MoNiSi (#216) / DFT-PBE / N(E) within ~0.2 eV of EF 0.912 states/eV per atom / average vF 1.978 10⁵ m/s / spin polarization around the Fermi energy 25.20 % / largest single-site spin moment (m_max) 1.112 μB
W (Im-3m), (110) surface, 11.2 Å film / revPBE / N(E) within ~0.2 eV of EF 0.685 states/eV per atom
PtSi, (100) surface slab, about 11 Å thick / DFT-PBE / N(E) within ~0.2 eV of EF 0.276 states/eV per atom
In (001) surface (#139), 13.6 Å film / PBE+D3(BJ)+SOC / N(E) within ~0.2 eV of EF 0.424 states/eV per atom